DFT results

According to SevenNet-l3i5 (machine-learned potential), an I_Cl center (2-fold site) in K2NaIrCl6 [I4/m, tetragonal] (1-in-18 replacement) has a substitution energy of 0.95 eV.
At the LDA level, a Sn_P center (site 2 of 2) in Al2NP [P3m1, trigonal] (1-in-8 replacement) (remark: doubtful: it includes the strain energy of another functional's geometry) shows a substitution energy of 2.67 eV.
According to r2SCAN, an As_Te center (site 2 of 6) in a sheet of Bi5SbS3Te6 (1-in-12 replacement) (remark: doubtful: the cells may differ in a second way, such as a distortion that only some of them made, so their differences needn't come from the stated change) has a substitution energy of 1.09 eV.
According to PBEsol, a Br_O center in rhombohedral lanthanum aluminium oxide [R-3c, rhombohedral] (1-in-24 replacement) has a substitution energy of 8.46 eV.
At the LDA level, a Si_As center (site 2 of 5) in In4Al3P2As5 [P1, triclinic] (1-in-10 replacement) (remark: doubtful: it includes the strain energy of another functional's geometry) shows a substitution energy of 1.57 eV.
According to r2SCAN, Mg substituting for In (6-fold site) in In2Ga2S3Te [Pm] (1 in 8) has a substitution energy of -0.22 eV.
According to HSE06+D3(BJ), a C_N center (site 1 of 9) in BiN9 [P-1, triclinic] (1-in-36 replacement) has a substitution energy of 2.34 eV.
According to r2SCAN, a Mg_Bi center (3-fold site) in pilsenite (Bi4Te3) [R-3m, rhombohedral] (1-in-16 replacement) has a substitution energy of 0.63 eV.